We ran r2SCAN+rVV10 on the band of the rock of CH3 bonded to Si (mixed with the antisymmetric Si-C stretch of CH3 bonded to Si; motion of the slab's own bonds; the 3rd highest in wavenumber of 3 such; 12 modes per cell) on TMS-functionalized SiO<sub>2</sub>(101) (α-cristobalite, 2.4 OTMS and 2.4 OH per nm²) (simulation cell of 1.6 nm²) (remark: such values missed their lab check in r2SCAN+rVV10; one of several forms of this termination; less sure, as it couples to atoms that were held) and found that its intensity-weighted harmonic frequency ΣI_iω_i/ΣI_i is 682 cm⁻¹ and its harmonic frequency of the deuterated isotopologue (D replacing H) is 534 cm⁻¹. When interstitial carbon complexed with interstitial oxygen (C<sub>i</sub>–O<sub>i</sub>) in diamond cubic elemental silicon in Fd-3m (charge 0, Cs symmetry, local vibrational mode: the highest of 5) is calculated with RPBE at r2SCAN's lattice, the harmonic vibrational frequency (64-site supercell, single k-point) is 1112 cm⁻¹.